Task: estimate the r2SCAN result for the (110) surface of YAuCuIn in F-43m (4.8 Å film).
Answer: work function 3.73 eV

Task: estimate the r2SCAN result for a monoclinic intermetallic Rh2Ga5(001) slab in C2/c (slab thickness = 3.6 Å).
Answer: work function 4.46 eV

Q: What does r2SCAN give for the (10-10) surface of Zr2RuGa3 in P63/mmc (13.5 Å film)?
A: The work function is 3.66 eV.

Q: What does MGGAC give for a rhombohedral intermetallic SrPtAl2(11-20) slab in R-3m (slab thickness = 10.8 Å)?
A: The work function is 3.79 eV.

Task: estimate the PBEsol result for a hexagonal Laves phase Be2Re(10-10) slab (slab thickness = 7.5 Å).
Answer: work function 4.65 eV

Q: What does PBEsol give for a (11-20) film of SrAgCu (about 11 Å thick)?
A: The work function is 3.20 eV.

Task: estimate the r²SCAN+D3(BJ)-ATM result for the (110) surface of V5Mo4 in I4/mmm (6.4 Å film).
Answer: work function 4.80 eV

Task: estimate the r2SCAN result for a double perovskite Sr2IrCuO6(100) slab (slab thickness = 8.0 Å) (remark: not the ground state).
Answer: work function 5.22 eV

Task: estimate the r2SCAN result for a slab cut parallel to the (10-10) plane of intermetallic LuAgSn (approximately 8 Å thick, with Li on the outermost Ag sites).
Answer: work function 3.74 eV

Task: estimate the HSE06+D3(BJ) result for a two-dimensional crystal of monoclinic tantalum molybdenum selenide TaMoSe4 in Pm (1L).
Answer: work function 5.66 eV

Q: What does HSE06 give for the (10-10) surface of Mg2Au4CuSn in R-3m (6.6 Å film)?
A: The work function is 4.27 eV.

Task: estimate the LDA result for a tetragonal intermetallic Ti4CoCu3(100) slab in I4mm (slab thickness = 8.6 Å).
Answer: work function 4.38 eV

Q: What does PBEsol give for a rhombohedral intermetallic Ta3Mo4(0001) slab in R-3m (slab thickness = 13.0 Å)?
A: The work function is 4.03 eV.

Task: estimate the HSE06 result for an orthorhombic niobium telluride Nb5Te(010) slab in Cmmm (slab thickness = 13.7 Å).
Answer: work function 4.96 eV

Task: estimate the r2SCAN result for the (100) surface of Rb2NaHgF6 in I4/m (12.3 Å film).
Answer: work function 7.41 eV

Q: What does PBEsol give for a hexagonal intermetallic HfZr2(10-11) slab in P6/mmm (slab thickness = 10.0 Å)?
A: The work function is 3.91 eV.

Q: What does BEEF-vdW give for a tetragonal titanium ruthenium germanide TiRu4Ge3(100) slab in I4/mmm (slab thickness = 10.6 Å)?
A: The work function is 4.86 eV.

Task: estimate the LDA result for a trigonal intermetallic Fe2Al(0001) slab in P-3m1 (slab thickness = 12.7 Å).
Answer: work function 4.22 eV

Q: What does PBEsol give for a slab cut parallel to the (101) plane of intermetallic Ti3TaMn2 (thickness t ≈ 11 Å (ordered-cell indices))?
A: The work function is 3.83 eV.

Q: What does PBEsol give for a (001) film of Mn3P (about 9 Å thick) (remark: not the ground state; doubtful)?
A: The work function is 4.48 eV.

Task: estimate the HSE06 result for the (110) surface of TaMn4Al3 in P4/mmm (10.6 Å film).
Answer: work function 4.45 eV

Q: What does PBEsol give for an orthorhombic lanthanum gallium selenide LaGaSe2(110) slab in Cmcm (slab thickness = 8.2 Å)?
A: The work function is 4.16 eV.

Q: What does vdW-DF3-opt1 give for the (10-10) surface of TiRhGe in P63/mmc (11.2 Å film)?
A: The work function is 5.07 eV.

Task: estimate the HSE12 result for an orthorhombic intermetallic BaMg5Ga2(010) slab in Immm (slab thickness = 12.2 Å).
Answer: work function 3.24 eV